First-principles data

Compound, Space group, Method, Magnetic moment [μB per atom]
SrCu9Zn2, #141, r²SCAN, 0.00